- Cu<sub>27</sub>TlI<sub>28</sub> in P3, No. 143: r2SCAN+rVV10 energy of formation -0.16 eV per atom
- Sc<sub>2</sub>O<sub>2</sub>S in P6<sub>3</sub>/mmc, No. 194: r2SCAN+rVV10 energy of formation -3.39 eV per atom [measured: formation enthalpy -1828 kJ/mol, or -3.789 eV/atom (hexagonal, 298 K)]
- InAgTe<sub>2</sub> in I-42d, No. 122: r2SCAN+rVV10 energy of formation -0.33 eV per atom [measured: formation enthalpy -123 kJ/mol]
- CsCu2S2 in I4/mmm: PBE energy of formation -0.57 eV per atom
- Sc<sub>2</sub>H<sub>3</sub>P<sub>3</sub>O<sub>9</sub> in P6<sub>3</sub>/m, No. 176: r²SCAN energy of formation -2.42 eV per atom
- ordered PdIn<sub>0.25</sub>Al<sub>0.75</sub> in P2<sub>1</sub>, No. 4: r²SCAN energy of formation -0.81 eV per atom
- Ti4Ta2Ga2C5 in P-3m1: r²SCAN energy of formation -0.82 eV per atom
- Pt<sub>2</sub>PdCs<sub>2</sub>O<sub>4</sub> in C2/m, No. 12: r2SCAN+rVV10 energy of formation -0.89 eV per atom
- ScMgNaBr<sub>6</sub> in C2, No. 5: r2SCAN+rVV10 energy of formation -1.82 eV per atom
- Sn<sub>4</sub>Sr<sub>3</sub>Se<sub>7</sub> in P2<sub>1</sub>/c, No. 14: r2SCAN+rVV10 energy of formation -1.28 eV per atom
- Ni<sub>4</sub>La<sub>3</sub>Ge<sub>2</sub>Si<sub>2</sub> in I4/mmm, No. 139: r2SCAN+rVV10 energy of formation -0.73 eV per atom
- BeBaPH in P3m1, No. 156: r2SCAN+rVV10 energy of formation -0.83 eV per atom
- HgCs<sub>2</sub>F<sub>4</sub> in I4/mmm, No. 139: rev-vdW-DF2 energy of formation -2.30 eV per atom
- KCl<sub>3</sub> in Pnma, No. 62: r2SCAN+rVV10 energy of formation -1.28 eV per atom
- Hg2SO4 in P2/c: HSE06+D3 energy of formation -1.02 eV per atom [measured: formation enthalpy -743.09 kJ/mol, or -1.1002 eV/atom (298 K)]
- Pd<sub>2</sub>Sc<sub>3</sub>Gd<sub>3</sub>Ge in P-62m, No. 189: PBE energy of formation -0.59 eV per atom
- PdSrO<sub>2</sub> in P4/mmm, No. 123: r²SCAN energy of formation -1.81 eV per atom
- Sr<sub>2</sub>RaTeO<sub>6</sub> in R3, No. 146: PBEsol energy of formation -2.36 eV per atom
- NaHf4SiSb2 in I4/mcm: r²SCAN energy of formation -0.57 eV per atom
- KLuSnO4 in Pnma: r²SCAN energy of formation -2.56 eV per atom
- hexagonal close-packed Os, treated as non-magnetic: r²SCAN energy of formation 0.00 eV per atom
- CaMgF4 in C2/c: r²SCAN energy of formation -4.00 eV per atom
- SnPt<sub>2</sub>Rb<sub>2</sub> in Immm, No. 71: PBE energy of formation -0.24 eV per atom
- CaRhF6 in R-3: r²SCAN energy of formation -2.67 eV per atom
- UVO5F in C2/m: r²SCAN energy of formation -2.87 eV per atom
- AlBeScC<sub>2</sub> in P2/m, No. 10: r²SCAN energy of formation -0.51 eV per atom
- Os<sub>2</sub>LaP<sub>2</sub> in I4/mmm, No. 139: PBE energy of formation -0.78 eV per atom
- CoKO<sub>2</sub> in R-3m, No. 166: r2SCAN+rVV10 energy of formation -1.48 eV per atom
- Re<sub>3</sub>K<sub>2</sub>Se<sub>6</sub> in C2/c, No. 15: r²SCAN energy of formation -0.80 eV per atom
- Zn<sub>2</sub>SrSi<sub>2</sub>O<sub>7</sub> in Cmcm, No. 63: r²SCAN energy of formation -2.68 eV per atom
- Mg2Mo3O8 in R3m: r²SCAN energy of formation -2.34 eV per atom
- K2ZnH4 in P21/m, no spin: r2SCAN+rVV10 energy of formation -0.31 eV per atom